CuNiRu2 (No. 123), (110) surface plane, 9.0 Å film by LDA → N(E) within ~0.2 eV of EF 1.425 states/eV per atom
Ge3Te4 (No. 12), (010) surface plane, 9.9 Å film by HSE06 → N(E) within ~0.2 eV of EF 0.212 states/eV per atom
CaPdIn2, (001) film, about 8 Å thick, with Sn for the outermost In by r²SCAN-L → N(E) within ~0.2 eV of EF 0.713 states/eV per atom
Mo5NbTa2 (No. 139), (100) surface plane, 9.0 Å film by GGA-PBEsol → N(E) within ~0.2 eV of EF 0.804 states/eV per atom
Y2CoZn (Fm-3m), (110) surface, 9.6 Å film by r²SCAN+rVV10 → N(E) within ~0.2 eV of EF 0.933 states/eV per atom
Cu8AuNi2 (No. 12), (001) surface plane, 5.5 Å film by r²SCAN+rVV10 → N(E) within ~0.2 eV of EF 0.491 states/eV per atom
ZnPt2Rh (No. 166), (11-20) surface plane, 9.6 Å film by r²SCAN → N(E) within ~0.2 eV of EF 0.866 states/eV per atom, spin polarization near EF -11.29 %, largest local magnetic moment (spin contribution) 1.198 μB
TiRh2Si (I4/mmm), (100) surface, 7.8 Å film by rVV10 → N(E) within ~0.2 eV of EF 0.670 states/eV per atom
YGe (No. 62) by TM → N(E) within ~0.2 eV of EF 0.455 states/eV per atom
Pd2YGe2 (No. 139), (100) surface plane, 8.4 Å film by GGA-PBEsol → N(E) within ~0.2 eV of EF 0.596 states/eV per atom
InY3S (No. 63), (100) surface plane, 3.9 Å film by HSE06 → N(E) within ~0.2 eV of EF 0.714 states/eV per atom
Ga2IrSc, (110) thin film, about 8 Å thick (on the ordered crystal's own axes), with Mg for the outermost Sc by GGA-PBEsol → N(E) within ~0.2 eV of EF 0.401 states/eV per atom
In2Sc3Te6 (No. 12), (010) surface plane, 12.3 Å film by r²SCAN+rVV10+SOC → N(E) within ~0.2 eV of EF 0.397 states/eV per atom
La2YNi2B2N3 (I4/mmm), (100) surface, 5.5 Å film by GGA-PBEsol (remark: doubtful) → N(E) within ~0.2 eV of EF 0.474 states/eV per atom
CuPt2W (No. 123), (110) surface plane, 3.9 Å film by r²SCAN → N(E) within ~0.2 eV of EF 0.804 states/eV per atom
Sr2In3Bi2 (C2/m), (110) surface, 9.5 Å film by rVV10 → N(E) within ~0.2 eV of EF 0.454 states/eV per atom
Ni2CoTe2 (No. 72), (010) surface plane, 5.2 Å film by HSE06 → N(E) within ~0.2 eV of EF 0.610 states/eV per atom
NbRu2RhAl2 (P4mm) by GGA-PBEsol → N(E) within ~0.2 eV of EF 0.498 states/eV per atom, G_Hill 94.88 GPa, Hill Young's modulus EH 248.9 GPa, elastic stiffness c11 317.5 GPa, elastic stiffness c12 137.4 GPa, elastic stiffness c13 188.1 GPa
Sc2MgB6 (No. 191), (10-10) surface plane, 9.3 Å film by vdW-DF-cx → N(E) within ~0.2 eV of EF 0.247 states/eV per atom
Sn2Pd4YMg (No. 166), (11-20) surface plane, 6.9 Å film by HSE06 (remark: doubtful) → N(E) within ~0.2 eV of EF 0.407 states/eV per atom
Ni5Mo (No. 65), (100) surface plane, 3.6 Å film by r²SCAN → N(E) within ~0.2 eV of EF 1.448 states/eV per atom
CaMg3 (P63/mmc), (0001) surface, 10.6 Å film by LDA (remark: doubtful) → N(E) within ~0.2 eV of EF 0.705 states/eV per atom
Al6GaAg2 (No. 12) by r²SCAN → N(E) within ~0.2 eV of EF 0.331 states/eV per atom
full-Heusler SnNi2Ti by HSE06 → N(E) within ~0.2 eV of EF 0.386 states/eV per atom, average electron speed at the Fermi level 4.728 10⁵ m/s